Calculated properties

r2SCAN+rVV10 predicts that melt-quenched amorphous Si–Se (6 at.% Si and 94 at.% Se) (remark: a learned potential made the glass) has a high-frequency dielectric constant of 6.93 and a static dielectric constant of 8.44.
r2SCAN+rVV10 predicts that melt-quenched amorphous Si-Ba-O-N (cation ratio Si:Ba = 93:7, N/(N+O) = 0.4) (remark: a learned potential made the glass) has a high-frequency dielectric constant of 2.94 and a static dielectric constant of 6.88.
r2SCAN+rVV10 predicts that melt-quenched amorphous Si₀.₇₃₃C₀.₂₆₇:H (14 at.% H, 2.222 g/cc) (remark: a learned potential made the glass) has a high-frequency dielectric constant of 11.4 and a static dielectric constant of 14.2.
r2SCAN+rVV10 predicts that melt-quenched amorphous ZrBaOx (Zr:Ba = 75:25) (remark: a learned potential made the glass) has a high-frequency dielectric constant of 4.19 and a static dielectric constant of 21.9.